First-principles data

formula	system	theory	remark	result
[TeF$_3$(OH)(H$_2$O)](aq) + HF(aq) = [TeF$_4$(H$_2$O)](aq) + H$_2$O	-	r2SCAN-D4/SMD//B3LYP-D4 with 12 explicit outer waters	not checked against measurements, and ωB97M-V/SMD's mean absolute error on binding constants is 2.5 log units	decadic logarithm of K$_{eq}$ at 25 °C -1.5
single H atom on a freestanding h-BN monolayer with one N vacancy	the two faces of the relaxed defect are inequivalent, one labelled upper	transition-state theory on RPBE-D3(0) on r2SCAN+rVV10 geometries	not checked against measurements; only between two bound sites, not for getting free; leaving the opening costs more; rough, by a factor of ten or more; no tunnelling	log10 of the escape rate through the sheet in s⁻¹ from where it lands coming from above, T = 25 °C -19.8; log10 of the escape rate through the sheet in s⁻¹ from where it lands coming from above, T = 400 °C -1.4